Calculated properties

When a surface Hf atom (bonded to 6 O, and to Br of the adsorbate; 2.0 Å below the adsorbate-free surface's top heavy atom) beside reacted HBr (split into Br (on Hf) and H (on O)) on hydroxylated monoclinic HfO2(-111), with 2.3 terminal OH and 2.3 bridging OH per nm² (coverage 0.76 per nm²) is calculated with HSE06 ΔSCF on r2SCAN+rVV10 geometries (remark: its lab check passed, but had no case like this; other products may be lower; less sure for a transition metal in a compound), the hafnium 4f7/2 core-electron binding energy shift (ΔCEBE) from the same level in the substrate is 0.16 eV.